Simulation summary

- tetragonal Li4BaN2 (I41/amd), (1 1 0) facet, 6.8 Å film: PBEsol calculated band gap 0.0 eV
- Bi2Sb2S3Te3 (Cm): HSE06+D3(BJ) calculated band gap 0.7 eV
- monoclinic Ni3Sb4 (C2/m), (0 0 1) facet, 10.4 Å film: PBEsol work function 4.5 eV
- Hf3NbTi4Si8 (Pmm2): PET-OMat-S (machine-learned potential) volume 16 Å³ per atom
- rhombohedral Ga5P2As3 (R3m), (11-20) facet, 3.9 Å film: PBE ionization potential 5.2 eV
- tetragonal BaCr2As2 (I4/mmm): PBE (remark: not the ground state) volume 22 Å³ per atom
- monoclinic Au6Ag (C2/m), (0 0 1) facet, 19.1 Å film: PBE+D3 calculated band gap 0.0 eV
- rhombohedral InGaPAs (R3m), neutral point defect In(As), under -0.75% of biaxial strain in the (0001) plane (on the ordered crystal's own axes), 28-atom cell, from the pure elements: PBE+D3(BJ) (remark: doubtful: it includes the strain energy of another functional's geometry) formation energy 2.3 eV
- tetragonal Mg2HgZnO4 (P4/mmm), neutral point defect V(Mg), 32-atom cell: PBEsol density of states within about 0.4 eV of the Fermi level 0.128 states/eV per atom
- hexagonal Na3P (P63/mmc), (0001) surface, 17.5 Å film: PBEsol calculated band gap 0.5 eV
- rhombohedral TaTe2 (R-3m), nanosheet, 1 layer: PBE+D3(BJ) mean distance to the nearest neighbour 2.794 Å, height between the outermost atoms 3.703 Å, lattice constant a 3.625 Å
- Pb4SnSe5 (I4/mmm), (110) surface, 9.1 Å film: PBEsol mean distance to the nearest neighbour 2.956 Å, distance between the film's outermost nuclei 6.019 Å, shortest distance between two atoms 2.865 Å